Within r2SCAN, Sc$_8$SbAs$_3$Te$_4$ (space group No. 166) is found to have a mean atoms-in-molecules (AIM) basin volume for Sc of 12.0 Å^3, a mean atoms-in-molecules (AIM) basin volume for Sb of 36.5 Å^3, a mean atoms-in-molecules (AIM) basin volume for As of 31.8 Å^3 and a mean atoms-in-molecules (AIM) basin volume for Te of 37.6 Å^3.
Within r2SCAN, V$_5$Ge$_2$B (space group No. 140) is found to have a mean atoms-in-molecules (AIM) basin volume for V of 10.5 Å^3, a mean atoms-in-molecules (AIM) basin volume for Ge of 18.0 Å^3 and a mean atoms-in-molecules (AIM) basin volume for B of 10.7 Å^3.
Within r2SCAN+rVV10, C$_{10}$H$_{10}$N$_4$O (space group No. 2) is found to have a mean atoms-in-molecules (AIM) basin volume for C of 9.4 Å^3, a mean atoms-in-molecules (AIM) basin volume for H of 5.2 Å^3, a mean atoms-in-molecules (AIM) basin volume for O of 20.4 Å^3 and a mean atoms-in-molecules (AIM) basin volume for N of 13.2 Å^3.
Tl4CrI6 (space group Cccm) was studied in r2SCAN+U+rVV10, where its mean atoms-in-molecules (AIM) basin volume for Tl equals 30.8 Å^3, its mean atoms-in-molecules (AIM) basin volume for Cr equals 14.2 Å^3 and its mean atoms-in-molecules (AIM) basin volume for I equals 43.4 Å^3.
Within r2SCAN, Cs$_3$YAc$_2$O$_6$ (space group No. 12) is found to have a mean atoms-in-molecules (AIM) basin volume for Cs of 31.7 Å^3, a mean atoms-in-molecules (AIM) basin volume for Y of 13.3 Å^3, a mean atoms-in-molecules (AIM) basin volume for Ac of 22.6 Å^3 and a mean atoms-in-molecules (AIM) basin volume for O of 17.0 Å^3.
VFeB$_3$ (space group No. 63) was studied in r2SCAN, where its mean atoms-in-molecules (AIM) basin volume for V equals 7.8 Å^3, its mean atoms-in-molecules (AIM) basin volume for Fe equals 9.0 Å^3 and its mean atoms-in-molecules (AIM) basin volume for B equals 7.5 Å^3.
Within r2SCAN, La$_4$ZnGe$_3$ (space group No. 25) is found to have a mean atoms-in-molecules (AIM) basin volume for La of 26.4 Å^3, a mean atoms-in-molecules (AIM) basin volume for Zn of 25.3 Å^3 and a mean atoms-in-molecules (AIM) basin volume for Ge of 29.2 Å^3.
Sc2HfAl9 (space group P4/mmm) was studied in r2SCAN, where its mean atoms-in-molecules (AIM) basin volume for Sc equals 11.5 Å^3, its mean atoms-in-molecules (AIM) basin volume for Hf equals 17.1 Å^3 and its mean atoms-in-molecules (AIM) basin volume for Al equals 18.1 Å^3.
Within r2SCAN, Zr$_4$MoC$_5$ (space group No. 166) is found to have a mean atoms-in-molecules (AIM) basin volume for Zr of 11.3 Å^3, a mean atoms-in-molecules (AIM) basin volume for Mo of 12.1 Å^3 and a mean atoms-in-molecules (AIM) basin volume for C of 13.4 Å^3.
Within r2SCAN, V$_2$CrSi (space group No. 131) is found to have a mean atoms-in-molecules (AIM) basin volume for V of 10.6 Å^3, a mean atoms-in-molecules (AIM) basin volume for Cr of 11.7 Å^3 and a mean atoms-in-molecules (AIM) basin volume for Si of 16.4 Å^3.
Within r2SCAN, Sc2Pd3In (space group P-3m1) is found to have a mean atoms-in-molecules (AIM) basin volume for Sc of 10.6 Å^3, a mean atoms-in-molecules (AIM) basin volume for Pd of 22.1 Å^3 and a mean atoms-in-molecules (AIM) basin volume for In of 18.1 Å^3.
Within r2SCAN+U+rVV10, Li$_2$CeMnCl$_8$ (space group No. 10) is found to have a mean atoms-in-molecules (AIM) basin volume for Li of 3.7 Å^3, a mean atoms-in-molecules (AIM) basin volume for Ce of 17.6 Å^3, a mean atoms-in-molecules (AIM) basin volume for Mn of 11.3 Å^3 and a mean atoms-in-molecules (AIM) basin volume for Cl of 31.0 Å^3.